{"compound": "SiGe:Cd (F-43m, N_Cd = 7.3×10²⁰ cm⁻³, 3.12% of Si sites)", "system": "chemically ordered alloy, periodic neutral impurities, r2SCAN lattice of the undoped host, spin-orbit coupling neglected", "method": "HSE06 on r2SCAN geometries", "remark": "not checked against measurements; unreliable, as the coarse k-mesh may polarize the carriers falsely; its carriers are neither clearly free nor bound", "net magnetisation per impurity atom [Bohr magnetons]": 2, "atom-resolved magnetic moment M(Cd) [Bohr magnetons]": 0.16, "magnetic moment on the atoms neighboring Cd [Bohr magnetons]": 0.47}
{"compound": "SiGe:Mn (F-43m, N_Mn = 7.3×10²⁰ cm⁻³, 3.12% of Si sites)", "system": "chemically ordered alloy, periodic neutral impurities, r2SCAN lattice of the undoped host, spin-orbit coupling neglected", "method": "LAK on r2SCAN geometries", "remark": "not checked against measurements; its carriers are neither clearly free nor bound", "net magnetisation per impurity atom [Bohr magnetons]": 3, "atom-resolved magnetic moment M(Mn) [Bohr magnetons]": 3.74, "magnetic moment on the atoms neighboring Mn [Bohr magnetons]": -0.50}
{"compound": "AlSb:Ge (F-43m, N_Ge = 5.4×10²⁰ cm⁻³, 3.12% of Al sites)", "system": "without spin-orbit coupling, r2SCAN+rVV10 cell size and shape kept as before doping, periodically spaced neutral dopants", "method": "DFT-r2SCAN", "remark": "not checked against measurements", "net magnetisation per impurity atom [Bohr magnetons]": 0.26, "atom-resolved magnetic moment M(Ge) [Bohr magnetons]": 0.03, "magnetic moment on the atoms neighboring Ge [Bohr magnetons]": 0.10}
{"compound": "Zn-site-doped ZnO (P63mc, [Ce]/([Ce]+[Zn]) = 2.78%, N_Ce = 1.2×10²¹ cm⁻³)", "system": "q = 0 dopants in a periodic supercell, undoped-host r2SCAN lattice parameters, site symmetry C_s, scalar-relativistic", "method": "TASK on r2SCAN geometries", "remark": "not checked against measurements; another form is close in energy, and other methods may prefer it", "net magnetisation per impurity atom [Bohr magnetons]": 0.98, "atom-resolved magnetic moment M(Ce) [Bohr magnetons]": 0.89, "magnetic moment on the atoms neighboring Ce [Bohr magnetons]": -0.04}
{"compound": "indium-doped diamond (Fd-3m, 1.56% of C sites substituted, 2.8×10²¹ cm⁻³)", "system": "periodic charge-neutral doping, pristine r2SCAN lattice constants, SOC not included", "method": "HSE06 on r2SCAN geometries", "remark": "not checked against measurements", "net magnetisation per impurity atom [Bohr magnetons]": 1, "atom-resolved magnetic moment M(In) [Bohr magnetons]": 0.19, "magnetic moment on the atoms neighboring In [Bohr magnetons]": 0.38}
{"compound": "Ga-site-doped GaN (P63mc, [Hg]/([Hg]+[Ga]) = 2.78%, N_Hg = 1.2×10²¹ cm⁻³)", "system": "periodic charge-neutral doping, pristine r2SCAN lattice constants, SOC not included", "method": "HSE06 on r2SCAN geometries", "remark": "not checked against measurements", "net magnetisation per impurity atom [Bohr magnetons]": 1, "atom-resolved magnetic moment M(Hg) [Bohr magnetons]": 0.07, "magnetic moment on the atoms neighboring Hg [Bohr magnetons]": 0.53}
{"compound": "Pmc21 MgZnO2 doped with 2.6×10^21 cm^-3 Mo on Mg sites (12.5% substitution)", "system": "ordered alloy, periodic array of neutral dopants, at the undoped r2SCAN lattice, site symmetry 1, no spin-orbit coupling", "method": "DFT-r2SCAN", "remark": "not checked against measurements; the host is distorted throughout the cell; another form is close in energy, and other methods may prefer it", "net magnetisation per impurity atom [Bohr magnetons]": 2, "atom-resolved magnetic moment M(Mo) [Bohr magnetons]": 1.61, "magnetic moment on the atoms neighboring Mo [Bohr magnetons]": 0.16}
{"compound": "P-substituted 2H-MoTe2 (P63/mmc, 1% of Te replaced, N_P = 2.6×10²⁰ cm⁻³)", "system": "bulk layered structure, periodically repeated neutral impurities, r2SCAN+rVV10 lattice of the pure host, spin-orbit coupling not included", "method": "TASK on r2SCAN+rVV10 geometries", "remark": "not checked against measurements", "net magnetisation per impurity atom [Bohr magnetons]": 0.99, "atom-resolved magnetic moment M(P) [Bohr magnetons]": 0.18, "magnetic moment on the atoms neighboring P [Bohr magnetons]": 0.22}